With B2GP-PLYP-D3(BJ)//ωB97X-D3(BJ), we obtain for the gas-phase dissociative ionization e⁻ + HfHCl2 → HfHCl + Cl⁺ + 2 e⁻ (remark: not checked against measurements) a thermochemical threshold energy at 0 K of 18.33 eV.
Calculations on the gas-phase ion-pair dissociation e⁻ + ZnClBr → ZnCl⁺ + Br⁻ + e⁻ with PBE0-D3(BJ)//ωB97X-D3(BJ) (remark: not checked against measurements) yield a thermochemical threshold energy at 0 K of 9.53 eV.
Calculations on the reaction GaF3(CO)(g) + e⁻ → GaF3⁺(g) + CO(g) + 2e⁻ with PBE0-D3(BJ)//ωB97X-D3(BJ) (remark: not checked against measurements) yield a thermochemical threshold energy at 0 K of 14.18 eV.
Calculations on the gas-phase dissociative electron attachment e⁻ + WF4Cl2 → WF4Cl + Cl⁻ with r2SCAN-D4//ωB97X-D3(BJ) (remark: not checked against measurements) yield a thermochemical threshold energy at 0 K of -0.24 eV.
Calculations on the gas-phase ion-pair dissociation e⁻ + FeH2(CO)4 → FeH(CO)4⁺ + H⁻ + e⁻ with B2GP-PLYP-D3(BJ)//ωB97X-D3(BJ) (remark: not checked against measurements; the double hybrid and the other functionals disagree) yield a thermochemical threshold energy at 0 K of 11.17 eV.
Calculations on the electron-induced heterolysis SbO(OH)2 → SbO(OH)⁺ + OH⁻ in the gas phase with r2SCAN-D4//ωB97X-D3(BJ) (remark: not checked against measurements) yield a thermochemical threshold energy at 0 K of 9.97 eV.
Calculations on the gas-phase dissociative ionization e⁻ + SeCl(SMe) → SeCl + SMe⁺ + 2 e⁻ with CCSD(T)//ωB97X-D3(BJ) (remark: not checked against measurements) yield a thermochemical threshold energy at 0 K of 11.64 eV.
Calculations on the gas-phase dissociative electron attachment e⁻ + InBr3(NCMe) → InBr2(NCMe) + Br⁻ (NCMe: acetonitrile) with B2GP-PLYP-D3(BJ)//ωB97X-D3(BJ) (remark: not checked against measurements) yield a thermochemical threshold energy at 0 K of 0.20 eV.
With CCSD(T)//ωB97X-D3(BJ), we obtain for the gas-phase ion-pair formation e⁻ + SiH3(iPr) → SiH3⁻ + iPr⁺ + e⁻ (remark: not checked against measurements) a thermochemical threshold energy at 0 K of 9.47 eV.
Calculations on the gas-phase ionizing electron–MoH2Cl collision yielding H + MoHCl⁺ + 2e with the ion in a rearranged structure with B2GP-PLYP-D3(BJ)//ωB97X-D3(BJ) (remark: not checked against measurements) yield a thermochemical threshold energy at 0 K of 10.48 eV.
Calculations on the gas-phase DEA reaction e⁻ + MoS → Mo⁻ + S with CCSD(T)//ωB97X-D3(BJ) (remark: not checked against measurements) yield a thermochemical threshold energy at 0 K of 3.03 eV.
Calculations on the gas-phase dissociative ionization e⁻ + B(tBu)Cl2 → BCl2 + tBu⁺ + 2 e⁻ with B2GP-PLYP-D3(BJ)//ωB97X-D3(BJ) (remark: not checked against measurements) yield a thermochemical threshold energy at 0 K of 10.78 eV.
Calculations on the gas-phase dissociative ionization e⁻ + WCl5(NHMe2) → WCl4(NHMe2) + Cl⁺ + 2 e⁻ with ωB97M-V//ωB97X-D3(BJ) (remark: not checked against measurements) yield a thermochemical threshold energy at 0 K of 15.57 eV.
Calculations on the dissociative (e,2e) reaction of gas-phase SnCl(OH)2 leading to neutral Sn(OH)2 and the Cl⁺ ion with PBE0-D3(BJ)//ωB97X-D3(BJ) (remark: not checked against measurements) yield a thermochemical threshold energy at 0 K of 14.89 eV.
With ωB97M-V//ωB97X-D3(BJ), we obtain for the gas-phase dissociative electron attachment e⁻ + Al(SH)2 → Al(SH) + SH⁻ (remark: not checked against measurements) a thermochemical threshold energy at 0 K of -0.14 eV.
Calculations on the gas-phase dissociative ionization e⁻ + POBr → PBr⁺ + O + 2 e⁻ with PBE0-D3(BJ)//ωB97X-D3(BJ) (remark: not checked against measurements) yield a thermochemical threshold energy at 0 K of 15.25 eV.
With CCSD(T)//ωB97X-D3(BJ), we obtain for the gas-phase ion-pair formation e⁻ + Ga(vinyl)3 → Ga(vinyl)2⁺ + C2H3⁻ + e⁻ (remark: not checked against measurements) a thermochemical threshold energy at 0 K of 9.13 eV.
Calculations on F atom elimination from RuOF3 upon gas-phase electron capture to leave the RuOF2⁻ anion with ωB97M-V//ωB97X-D3(BJ) (remark: not checked against measurements) yield a thermochemical threshold energy at 0 K of 0.29 eV.
Calculations on the gas-phase dissociative ionization e⁻ + PtMe3 → PtMe2⁺ + CH3 + 2 e⁻ with PBE0-D3(BJ)//ωB97X-D3(BJ) (remark: not checked against measurements) yield a thermochemical threshold energy at 0 K of 9.61 eV.
Calculations on the reaction Ir(CO)3(NO)(g) + e⁻ → Ir(CO)3⁺(g) + NO(g) + 2e⁻ with r2SCAN-D4//ωB97X-D3(BJ) (remark: not checked against measurements) yield a thermochemical threshold energy at 0 K of 10.33 eV.
Calculations on loss of neutral Zn(O2CH) on electron ionization of gaseous Zn(O2CH)2 to leave a rearranged O2CH⁺ cation and 2 free electrons with r2SCAN-D4//ωB97X-D3(BJ) (remark: not checked against measurements) yield a thermochemical threshold energy at 0 K of 11.98 eV.
Calculations on the gas-phase ion-pair formation e⁻ + NbMe4 → NbMe3⁺ + CH3⁻ + e⁻ with PBE0-D3(BJ)//ωB97X-D3(BJ) (remark: not checked against measurements) yield a thermochemical threshold energy at 0 K of 9.26 eV.
Calculations on the gas-phase dissociative ionization e⁻ + CH2NHMe → CH2=NH⁺ + CH3 + 2 e⁻ (parent molecule: methylaminomethyl radical) with ωB97M-V//ωB97X-D3(BJ) (remark: not checked against measurements) yield a thermochemical threshold energy at 0 K of 10.70 eV.
Calculations on the gas-phase ion-pair formation e⁻ + PMe2(NHtBu) → PMe2⁻ + NHtBu⁺ (rearranged) + e⁻ with B2GP-PLYP-D3(BJ)//ωB97X-D3(BJ) (remark: not checked against measurements) yield a thermochemical threshold energy at 0 K of 7.60 eV.